First-principles data

r2SCAN gives Ti₃Cu [P4/mmm] a bulk modulus of 126 GPa.

r²SCAN + SOC gives FrLiLa2O4 [Cmcm] a valence spin splitting of 0.00 meV, a valence spin splitting coefficient α of 0.00 eV Å, a conduction spin splitting of 0.00 meV and a conduction spin splitting coefficient α of 0.00 eV Å.

r2SCAN predicts that Sr₂EuTaO₆ [R-3] has a site moments (Eu) of 5.92 μB.

r²SCAN+rVV10 predicts that CsAlP₂TeS₆ [C2] has a distance to the next valence band of 0.20 eV.